First-principles data

An ultrathin sheet of 4Ha-niobium diselenide (1 layer) was studied in DFT-r2SCAN, where its D(E) averaged from about 0.2 eV below to about 0.2 eV above E_F equals 0.866 states/eV per atom.

tetragonal strontium titanate was studied in DFT-PBEsol, where its E_form equals -3.24 eV atom⁻¹. Experiment gives SrTiO3 (cubic, Pm-3m) a formation enthalpy of -1670.7 kJ/mol (298 K).

Within r2SCAN+D3(BJ), ordered AlTe₀.₅Se₀.₅ (R3m) (remark: doubtful: it includes the strain energy of another functional's geometry) is found to have an E_form of -0.58 eV atom⁻¹.

Within MACE-MPA-0 (machine-learned potential), IrCoGeSi (P2₁) is found to have a frequency of the lowest Γ-point optical mode (negative values denote imaginary frequencies) of 76.99 1/cm.